DFT results

| Formula | Space group | Case | Theory | Density of states within about 0.2 eV of the Fermi energy [states/eV per atom] | Mean in-plane stress (negative in compression) [GPa] |
|---|---|---|---|---|---|
| Sn2In3 | No. 69 | under biaxial strain of +2.4% in the (001) plane | DFT (LDA) | 0.494 | 0.492 |